rutile (titanium dioxide), fluorine atom occupying an oxygen lattice site (F_{O}), charge 0, spin 1/2, about Cs symmetry, nucleus: Ti with 6 O at 1.92 to 2.00 Å, 3.5 Å from the atom with the most spin | r2SCAN on HSE06 geometries (remark: hardly checked against measurements for such a metal; much of the isotropic part may be the PAW potential's error; the orbital term is left out, and may be large; in a test radical the isotropic part was over 25% off the all-electron value) | isotropic part of the ⁴⁷Ti hyperfine tensor: -2.95 MHz